{"compound": "Y6C3Te2", "space_group": "C2/m", "method": "Meep, on r2SCAN", "wire-grid polarizer extinction ratio at 365 nm [dB]": 18.4, "wire-grid polarizer transmittance at 365 nm [%]": 69}
{"compound": "Ta3CoS6", "space_group": "P6322", "method": "Meep, on r2SCAN+rVV10", "wire-grid polarizer extinction ratio at 365 nm [dB]": 24.2, "wire-grid polarizer transmittance at 365 nm [%]": 68}
{"compound": "Pt3Co13", "space_group": "P-6m2", "method": "Meep, on r2SCAN+rVV10", "wire-grid polarizer extinction ratio at 365 nm [dB]": 28.2, "wire-grid polarizer transmittance at 365 nm [%]": 71}
{"compound": "RuBiO5", "space_group": "P1", "method": "Meep, on r2SCAN+rVV10 with the gap of HSE06", "wire-grid polarizer extinction ratio at 365 nm [dB]": 11.7, "wire-grid polarizer transmittance at 365 nm [%]": 70}